K<sub>2</sub>UO<sub>4</sub>(001) surface (space group #139), 19.8 Å film by HSE06 → ionization energy 4.8 eV
Pb4SnSSe4 (space group R3m), (11-20) surface, 4.3 Å film by rev-vdW-DF2 → ionization energy 4.8 eV
LaBiO<sub>4</sub>(001) surface (space group #15), 6.2 Å film by BLYP → ionization energy 5.4 eV
ordered In<sub>0.75</sub>Ga<sub>0.25</sub>Te<sub>0.125</sub>Se<sub>0.875</sub>, atomically thin sheet by r2SCAN+D3(BJ) (remark: doubtful) → ionization energy 6.0 eV
CmCl3 (space group P63/m), (0001) surface, 4.1 Å film by r2SCAN+SOC → ionization energy 7.5 eV
Ga8Te3Se5, sheet by revTPSS (remark: doubtful) → ionization energy 5.6 eV
LiLa<sub>2</sub>O<sub>3</sub>H(010) surface (space group #71), 9.3 Å film by N12-SX → ionization energy 4.1 eV
ZnWO<sub>4</sub>(001) surface (space group #14), 10.3 Å film by PBEsol → ionization energy 7.3 eV
TiCl<sub>2</sub> (space group #12), atomically thin sheet, 2 layers by HSE06+D3 → ionization energy 5.1 eV
ordered Ga<sub>0.5</sub>Al<sub>0.5</sub>As<sub>0.25</sub>Sb<sub>0.75</sub>(010) surface (space group #8), 8.5 Å film by PBEsol → ionization energy 4.8 eV
Ba<sub>2</sub>SnBi<sub>2</sub>(100) surface (space group #36), 9.4 Å film by PBEsol → ionization energy 3.0 eV
ordered In<sub>0.6</sub>Ga<sub>0.4</sub>As<sub>0.2</sub>Sb<sub>0.8</sub>(010) surface (space group #8), 8.9 Å film by r²SCAN → ionization energy 4.8 eV